{"formula": "(001)-oriented CoVO₄ surface", "sg": "C2/m, No. 12", "case": "slab thickness = 17.8 Å", "xc": "DFT-r2SCAN", "electron affinity [eV]": 5.53}